Calculated properties

At the GFN1-xTB (tight binding) level, GeSi5N8 (Pm) (+1.5% biaxial strain in the (001) plane) shows a CBM effective mass of 0.96 mₑ.
According to DFT-PBE, CdZn3S4 (P3m1) (+4.5% shear strain between [0001] and [11-20]) has a CBM effective mass of 0.16 mₑ.